{"formula": "WPt2", "sg": "Immm", "case": "(010) surface, 7.9 Å film", "xc": "DFT (PBEsol)", "surface energy [J/m2]": 3.3}
{"formula": "PdV5 (1 0 0) surface", "sg": "C2/m, no. 12", "case": "film 8.9 angstroms in thickness", "xc": "HSE06 hybrid DFT", "density of states within about 0.2 eV of the Fermi level [states/eV per atom]": 0.567}
{"formula": "Zr3Sr2O8 (1 1 0) surface", "sg": "C2/m, no. 12", "case": "film 11.2 angstroms in thickness", "xc": "r2SCAN+D3(BJ)", "electron affinity [eV]": 1.5}
{"formula": "AgCrTiS4", "sg": "P2/m", "case": "neutral Ti vacancy, 28-atom cell", "xc": "N12-SX", "computed gap between filled and empty levels [eV]": 0.000, "net spin moment of the cell [μB]": 10, "largest spin moment on one atom [μB]": 2.740}
{"formula": "tetragonal KBH4 (0 0 1) surface", "case": "film 9.8 angstroms in thickness", "xc": "r2SCAN meta-GGA", "computed band gap [eV]": 6.4}
{"formula": "Ga2Ti", "sg": "I41/amd, no. 141", "xc": "PBEsol+DMFT", "largest lasting moment of a d shell in the paramagnet [μB]": 0.086, "largest instantaneous moment of a d shell [μB]": 1.637, "mass enhancement of the quasiparticles": 1.143}
{"formula": "aragonite CaCO3 (0 0 1) surface", "sg": "Pnma, no. 62", "case": "film 4.0 angstroms in thickness", "xc": "HSE06 hybrid DFT", "surface energy [J/m2]": 0.6, "measured": "CaCO3 (R-3c): surface energy = 0.23 J/m² (single crystal, solid-vapour)"}
{"formula": "InBi3Se6", "sg": "P21/m, no. 11", "case": "sulfur-on-selenium substitution (site 2 of 6), sublattice concentration 1/24", "xc": "r2SCAN meta-GGA", "substitution energy [eV]": 0.0}
{"formula": "ScK2SbTe4", "sg": "P2/m, no. 10", "xc": "DD-r2SCANH", "computed widest gap near the Fermi level [eV]": 1.704, "computed gap between filled and empty levels [eV]": 1.704}
{"formula": "Al5Ir4Nb", "sg": "P4/mmm, no. 123", "case": "tin-on-aluminum substitution (site 3 of 3), sublattice concentration 1/20", "xc": "r2SCAN meta-GGA", "lattice constant a [Å]": 2.955, "lattice constant c [Å]": 16.34, "mean distance from the doped site to its 8 nearest neighbours [Å]": 2.679, "change in volume per atom [%]": 1.548}
{"formula": "CuNiZr4 (1 0 0) surface", "sg": "I422, no. 97", "case": "film 6.5 angstroms in thickness", "xc": "DFT (PBEsol)", "density of states within about 0.2 eV of the Fermi level [states/eV per atom]": 1.073}
{"formula": "Ni2Ca3Sr5S12", "sg": "R32, no. 155", "xc": "HSE06 hybrid DFT", "energy of mixing from Ca4NiS6 and Sr4NiS6 in the R-3c structure [meV/atom]": 18.81}